{"formula": "BiAs3Se6 (1 0 0) surface", "sg": "P2_1/m", "case": "21.9 Å thick layer", "xc": "EV93", "valence band maximum below the vacuum level [eV]": 4.8}
{"formula": "B2 ruthenium monosilicide", "case": "rhodium incorporated on the silicon sublattice (Rh_{Si}), substitution level 1/16", "xc": "DFT-r2SCAN", "substitution energy [eV]": 2.1}